Within r2SCAN meta-GGA, non-crystalline ZnO–WO3–SiO2–GeO2 (50 mol% ZnO, 20 mol% WO3, 19 mol% SiO2, 11 mol% GeO2) (remark: a learned potential made the glass) is found to have a static relative permittivity ε_r of 9.54.

Within r²SCAN+rVV10, non-crystalline ZnO–WO3–In2O3 (69.6 mol% ZnO, 21.7 mol% WO3, 8.7 mol% In2O3) (remark: a learned potential made the glass) is found to have a density ρ of 6.137 g/cm^3, a Young's modulus of 68.5 GPa, an average cation CN of 4.65, an avg. bond length of 1.985 Å and a formation energy per atom (E_form) of -1.81 eV/atom.

Within r2SCAN meta-GGA, non-crystalline BaO–B2O3–SiO2 (45 mol% BaO, 18.3 mol% B2O3, 36.7 mol% SiO2) (remark: a learned potential made the glass) is found to have a static relative permittivity ε_r of 8.53.

Within r2SCAN meta-GGA, non-crystalline SiO2–GeO2 (92 mol% SiO2, 8 mol% GeO2) (remark: a learned potential made the glass) is found to have a static relative permittivity ε_r of 3.92.

Within r2SCAN meta-GGA, non-crystalline TiO2–TeO2 (91 mol% TiO2, 9 mol% TeO2) (remark: a learned potential made the glass) is found to have a static relative permittivity ε_r of 30.0.

Within r²SCAN+rVV10, non-crystalline Ge24As46Se30 (at.%) (remark: a learned potential made the glass) is found to have a density ρ of 4.623 g/cm^3, a Young's modulus of 27.0 GPa, a mean coordination of 2.94, an avg. bond length of 2.453 Å and a formation energy per atom (E_form) of -0.0131 eV/atom.

Within r²SCAN+rVV10, amorphous As50Sn9Te41 (remark: a learned potential made the glass) is found to have a density ρ of 5.420 g/cm^3, a Young's modulus of 22.9 GPa, a mean coordination of 2.71, an avg. bond length of 2.672 Å and a formation energy per atom (E_form) of 0.0660 eV/atom.

Within r2SCAN meta-GGA, non-crystalline SiO2–K2O–B2O3–P2O5 (66.7 mol% SiO2, 20 mol% K2O, 8 mol% B2O3, 5.3 mol% P2O5) (remark: a learned potential made the glass) is found to have a static relative permittivity ε_r of 5.64.

Within r²SCAN+rVV10, non-crystalline Y2O3–SiO2–B2O3–Al2O3 (26.9 mol% Y2O3, 46.2 mol% SiO2, 20.8 mol% B2O3, 6.2 mol% Al2O3) (remark: a learned potential made the glass) is found to have a density ρ of 3.648 g/cm^3, a Young's modulus of 100 GPa, an average cation CN of 4.83, an avg. bond length of 1.949 Å and a formation energy per atom (E_form) of -3.22 eV/atom.

non-crystalline SiO2–MgO (74 mol% SiO2, 26 mol% MgO) was studied in r2SCAN meta-GGA (remark: a learned potential made the glass), where its formation energy per atom (ΔE_f) equals -2.893 eV/atom.

non-crystalline B5C90N5 (at.%, 3.057 g/cc) was studied in r²SCAN+rVV10 (remark: a learned potential made the glass), where its Young's modulus equals 668 GPa, its mean coordination equals 3.72, its avg. bond length equals 1.536 Å, its formation energy per atom (E_form) equals 0.545 eV/atom and its scalar pressure equals 4.1 GPa.

non-crystalline SiO2–B2O3 (94.7 mol% SiO2, 5.3 mol% B2O3) was studied in r2SCAN meta-GGA (remark: a learned potential made the glass), where its static relative permittivity ε_r equals 3.63.

amorphous Ge33S38Te29 was studied in r2SCAN meta-GGA (remark: a learned potential made the glass), where its static relative permittivity ε_r equals 13.5.

Within r²SCAN+rVV10, non-crystalline Si13Sb56Te31 (at.%) (remark: a learned potential made the glass) is found to have a density ρ of 5.612 g/cm^3, a Young's modulus of 25.6 GPa, a mean coordination of 2.93, an avg. bond length of 2.793 Å and a formation energy per atom (E_form) of 0.0854 eV/atom.

non-crystalline Ta2O5–ZrO2–Y2O3–HfO2 (21.5 mol% Ta2O5, 41.6 mol% ZrO2, 12.8 mol% Y2O3, 24.2 mol% HfO2) was studied in r2SCAN meta-GGA (remark: a learned potential made the glass), where its static relative permittivity ε_r equals 20.3.

amorphous Ti90Bi10 oxide was studied in r2SCAN meta-GGA (remark: a learned potential made the glass), where its static relative permittivity ε_r equals 30.8.

Within r2SCAN meta-GGA, non-crystalline Ge11Sb25Se64 (at.%) (remark: a learned potential made the glass) is found to have a static relative permittivity ε_r of 17.4.

non-crystalline ZnO–In2O3–SiO2 (85.2 mol% ZnO, 9.3 mol% In2O3, 5.5 mol% SiO2) was studied in r²SCAN+rVV10 (remark: a learned potential made the glass), where its density ρ equals 5.643 g/cm^3, its Young's modulus equals 93.6 GPa, its average cation CN equals 4.33, its avg. bond length equals 2.000 Å and its formation energy per atom (E_form) equals -1.68 eV/atom.

Within r2SCAN meta-GGA, non-crystalline ZnO–GeO2–WO3 (60 mol% ZnO, 20 mol% GeO2, 20 mol% WO3) (remark: a learned potential made the glass) is found to have a static relative permittivity ε_r of 12.9.

non-crystalline Si0.1B0.2N0.3H0.4 (1.727 g/cc) was studied in r²SCAN+rVV10 (remark: a learned potential made the glass), where its Young's modulus equals 57.1 GPa, its avg. bond length equals 1.551 Å, its formation energy per atom (E_form) equals -0.634 eV/atom and its scalar pressure equals 1.3 GPa.

Within r²SCAN+rVV10, non-crystalline Ge17Sb20Te16S47 (at.%) (remark: a learned potential made the glass) is found to have a density ρ of 4.015 g/cm^3, a Young's modulus of 17.7 GPa, a mean coordination of 2.58, an avg. bond length of 2.454 Å and a formation energy per atom (E_form) of -0.178 eV/atom.

non-crystalline SiO0.51N0.99 was studied in r²SCAN with HSE06's shift (remark: a learned potential made the glass), where its calculated Tauc bandgap E_g equals 4.95 eV and its refractive index (633 nm) equals 1.874.

Within r²SCAN with HSE06's shift, non-crystalline La2O3–TiO2 (78.6 mol% La2O3, 21.4 mol% TiO2) (remark: a learned potential made the glass) is found to have a calculated Tauc bandgap E_g of 4.66 eV and a refractive index (633 nm) of 2.103.

Within r²SCAN+rVV10, non-crystalline SiO2–Al2O3–Y2O3 (71 mol% SiO2, 18.1 mol% Al2O3, 11 mol% Y2O3) (remark: a learned potential made the glass) is found to have a density ρ of 3.006 g/cm^3, a Young's modulus of 86.9 GPa, an average cation CN of 4.49, an avg. bond length of 1.836 Å and a formation energy per atom (E_form) of -3.17 eV/atom.